DFT results

PBEsol predicts that CaAg3Zn2 (Cmmm) has a room-temperature resistivity of 10 μΩ cm.
PBEsol predicts that LaSr (P4/nmm) has a room-temperature resistivity of 87 μΩ cm.
PBEsol gives TiWTa₄ (P4/mmm) a room-temperature resistivity of 37 μΩ cm.
PBEsol gives AuNi₂ (Fd-3m) a room-temperature resistivity of 8 μΩ cm.
Experiment gives Pt (Fm-3m) a resistivity of 10.6 μΩ cm (wire). r2SCAN gives Pt a room-temperature resistivity of 10 μΩ cm.
PBEsol gives YCaSe₂ (P4/mmm) a room-temperature resistivity of 20 μΩ cm.
r2SCAN gives PdRuSc₂ (Fm-3m) a room-temperature resistivity of 5 μΩ cm.
PBEsol predicts that Au₂CaSi₂ (I4/mmm) has a room-temperature resistivity of 13 μΩ cm.
r2SCAN predicts that B33 HfNi (Cmcm) (remark: doubtful) has a room-temperature resistivity of 27 μΩ cm.
PBEsol gives Al₄CuIr (I422) a room-temperature resistivity of 18 μΩ cm.
PBEsol gives WV₄Hf (F-43m) a room-temperature resistivity of 121 μΩ cm.
r2SCAN gives NbTaHf (P3m1) a room-temperature resistivity of 62 μΩ cm.
PBEsol gives IrAl2 (P-62m) a room-temperature resistivity of 10 μΩ cm.
PBEsol predicts that Al₄CuAg (P4/mcc) (fixed IrCuAl₄ cell) has a room-temperature resistivity of 10 μΩ cm.
r2SCAN predicts that RuMoTaHf (P4mm) has a room-temperature resistivity of 16 μΩ cm.
In experiments on unstrained TiC (NaCl type, Fm-3m), the resistivity is 52 μΩ cm (298 K). PBEsol gives rock-salt TiC (Fm-3m) (-0.75% [001] uniaxial strain) a room-temperature resistivity of 12 μΩ cm.
PBEsol gives Ir2RhCu (I-4m2) a room-temperature resistivity of 12 μΩ cm.
r2SCAN gives Cd₂AgZr (P4/mmm) (remark: doubtful) a room-temperature resistivity of 37 μΩ cm.
PBEsol predicts that Zn₂CuRu (P4/mmm) has a room-temperature resistivity of 8 μΩ cm.
r2SCAN predicts that Hf₃Sc₂N₄ (P-3m1) has a room-temperature resistivity of 55 μΩ cm.
r2SCAN predicts that Cd₂SrSi₂ (I4/mmm) has a room-temperature resistivity of 36 μΩ cm.
r2SCAN gives SnVTa (Imma) a room-temperature resistivity of 55 μΩ cm.
PBEsol predicts that PdNiGe (P4/nmm) (+1% uniaxial strain along [001], other dimensions held) has a room-temperature resistivity of 13 μΩ cm.
PBEsol gives Ta3CN2 (Amm2) a room-temperature resistivity of 23 μΩ cm.
PBEsol predicts that TiSi₄TaC₆ (P3m1) (+2.4% biaxial strain parallel to (10-10)) (remark: doubtful) has a room-temperature resistivity of 156 μΩ cm.
r2SCAN gives GaIn₂Te₂Se (P-3m1) (-1.5% biaxial strain parallel to (11-20)) a room-temperature resistivity of 35 μΩ cm.
PBEsol predicts that LaNiSi2 (R3m) (on the lattice of SrNiSi2) has a room-temperature resistivity of 41 μΩ cm.
r2SCAN predicts that Ti2PdAgAl2 (P-6m2) has a room-temperature resistivity of 43 μΩ cm.
PBEsol gives Ru₃Mo (P6₃/mmc) a room-temperature resistivity of 19 μΩ cm.
PBEsol predicts that InBaGe (P3m1) has a room-temperature resistivity of 88 μΩ cm.
r2SCAN gives GaNb₂P (R-3m) (fixed Zr₂GaP cell) a room-temperature resistivity of 91 μΩ cm.
r2SCAN predicts that SnCu₂Ba (R-3m) has a room-temperature resistivity of 28 μΩ cm.